DFT results

According to r²SCAN, an In atom (with a share of the trapped electrons; neighbours O at 2.12, 2.14, 2.27 and 2.44 Å; nearest metal In at 2.81 Å; 1.73 Å from the defect) at an O vacancy (charge 0; the missing O was bonded to 2 In and 1 Zn; nearest metals In at 1.7 Å, In at 2.0 Å, Zn at 2.6 Å, Ga at 3.4 Å and Ga at 3.7 Å) in am-InGaZnO₄ (remark: not checked against measurements; a learned potential made the glass; with the core hole its sign may differ) has an initial-state In 1s core-level binding energy shift relative to the In average in the defect-free film of 0.34 eV and an In 1s binding energy shift in the initial-state approximation, relative to the same atom without the defect of 0.48 eV.

According to r²SCAN, an In atom (bonded to 6 O; 3.65 Å from the defect) at an O vacancy (charge 0; the missing O was bonded to 2 In and 1 Ga; nearest metals In at 1.6 Å, In at 1.8 Å, In at 2.7 Å, Ga at 2.8 Å and Ga at 3.4 Å) in amorphous 2:1:1 indium-gallium-zinc oxide (remark: not checked against measurements; a learned potential made the glass; with the core hole its sign may differ) has an initial-state In 1s core-level binding energy shift relative to the In average in the defect-free film of -0.18 eV and an In 1s binding energy shift in the initial-state approximation, relative to the same atom without the defect of -0.01 eV.

According to r²SCAN, an In atom (bonded to 6 O; 3.49 Å from the defect) at interstitial H (charge -1; as H on metal; nearest metals In at 1.9 Å, In at 2.0 Å, In at 3.2 Å, In at 3.4 Å and In at 3.5 Å) in amorphous In-Ga oxide (In:Ga = 3:1) (remark: not checked against measurements; a learned potential made the glass; usually not the lowest form at this charge; without the cell's charged background, about 0.2 eV higher per unit of positive charge; with the core hole its sign may differ) has an initial-state In 1s core-level binding energy shift relative to the In average in the defect-free film of -0.19 eV and an In 1s binding energy shift in the initial-state approximation, relative to the same atom without the defect of -0.22 eV.

According to r²SCAN, an In atom (with a share of the trapped electrons; neighbours O at 2.07, 2.08 and 2.16 Å; nearest metal In at 3.05 Å; 1.76 Å from the defect) at an O vacancy (charge 0; the missing O was bonded to 4 In; nearest metals In at 1.8 Å, In at 2.2 Å, In at 2.9 Å, In at 3.0 Å and In at 3.1 Å) in am-In₂O₃ (remark: not checked against measurements; a learned potential made the glass; it may ionize in a larger cell; includes a lasting rearrangement of the glass; with the core hole its sign may differ) has an initial-state In 1s core-level binding energy shift relative to the In average in the defect-free film of 0.18 eV and an In 1s binding energy shift in the initial-state approximation, relative to the same atom without the defect of 0.05 eV.

At the r²SCAN level, an In atom (bonded to 6 O; 3.92 Å from the defect) at interstitial H (charge -1; as H on metal; nearest metals Zn at 1.6 Å, Zn at 1.9 Å, Zn at 2.1 Å, Zn at 2.3 Å and Zn at 3.0 Å) in amorphous In-Ga-Zn oxide (In:Ga:Zn = 2:1:3) (remark: not checked against measurements; a learned potential made the glass; usually not the lowest form at this charge; without the cell's charged background, about 0.2 eV higher per unit of positive charge; with the core hole its sign may differ) shows an initial-state In 1s core-level binding energy shift relative to the In average in the defect-free film of -0.39 eV and an In 1s binding energy shift in the initial-state approximation, relative to the same atom without the defect of -0.17 eV.

At the r²SCAN level, an In atom (bonded to 5 O; 3.82 Å from the defect) at an O vacancy (charge 0; the missing O was bonded to 2 In and 3 Zn; nearest metals Zn at 1.7 Å, In at 2.0 Å, Zn at 2.2 Å, Zn at 2.6 Å and In at 2.6 Å) in a-InZnO (In:Zn = 1:1) (remark: not checked against measurements; a learned potential made the glass; with the core hole its sign may differ) shows an initial-state In 1s core-level binding energy shift relative to the In average in the defect-free film of 0.32 eV and an In 1s binding energy shift in the initial-state approximation, relative to the same atom without the defect of 0.01 eV.

At the r²SCAN level, an In atom (bonded to 5 O; 3.99 Å from the defect) at an O vacancy holding two H (charge 0; as two H on metals; the missing O was bonded to 3 In and 1 Ga; nearest metals Ga at 1.9 Å, In at 2.3 Å, In at 2.3 Å, In at 2.4 Å and In at 3.5 Å) in amorphous 5:1:3 indium-gallium-zinc oxide (remark: not checked against measurements; a learned potential made the glass; with the core hole its sign may differ) shows an initial-state In 1s core-level binding energy shift relative to the In average in the defect-free film of 0.22 eV and an In 1s binding energy shift in the initial-state approximation, relative to the same atom without the defect of 0.05 eV.